First-principles data

## trigonal Ti3VGa2 (space group #164)
r2SCAN meta-GGA results
shortest Ti–Ga bond length: 2.59 angstrom
shortest Ti–V bond length: 2.70 angstrom

## monoclinic NaHg2GaF8 (space group #10)
r2SCAN meta-GGA results
average Bader charge of Na: 0.91 e
average Bader charge of Hg: 1.37 e
average Bader charge of Ga: 2.20 e
average Bader charge of F: -0.73 e

## hexagonal ScMn6Sn2Ge4 (space group #191), 119Sn Mössbauer spectrum
r2SCAN meta-GGA results
δ(Sn) relative to CaSnO3 or SnO2: 1.87 mm/s
quadrupolar splitting for Sn: 1.94 mm/s
electric field gradient V_zz at Sn: -23.4 ×10²¹ V/m²
η_Q(Sn): 0.00

## YPdGa5 (space group P4/mmm)
r2SCAN meta-GGA results
lightness (L*): 84
color coordinate a*: -3
CIELAB b*: 1
C*: 3

## Li4AgGaAl2 (space group P-4m2)
r2SCAN meta-GGA results
resistivity × MFP, worst axis: 15.9 ×10⁻¹⁶ Ω m²

## tetragonal Co2RuZnN (space group #123)
r2SCAN meta-GGA results
shortest Co–N bond length: 1.87 angstrom
shortest Ru–N bond length: 1.98 angstrom
shortest Ru–Zn bond length: 2.65 angstrom

## orthorhombic Hf2NbVGe2 (space group #71)
r2SCAN meta-GGA results
formation energy per atom: -0.7 eV atom⁻¹

## tetragonal Sc3AgIn2 (space group #123)
r2SCAN meta-GGA results
single-crystal elastic constant C11: 98.7 GPa
single-crystal elastic constant C12: 62.9 GPa
single-crystal elastic constant C13: 68.0 GPa
single-crystal elastic constant C33: 96.3 GPa
single-crystal elastic constant C44: 59.3 GPa
single-crystal elastic constant C66: 52.7 GPa

## triclinic Rb4CuGe2O7 (space group #2)
r2SCAN+U results
formation energy per atom: -1.8 eV atom⁻¹

## monoclinic Ag3SnSe2S2 (space group #5)
r2SCAN+rVV10 results
spectral position of the reflectivity minimum: 470 nm
R_min at the reflectivity dip: 16 %

## triclinic LuV2O6 (space group #2)
r2SCAN+U results
VB1–VB2 splitting in the spin channel of the VBM: 0.00 eV

## beta-V2O5
r2SCAN+rVV10 results
m*_DOS,h: 5.2 m0
N_v at 300 K: 2.9e+20 cm⁻³
energy separation ΔE to the next valence band: 0.00 eV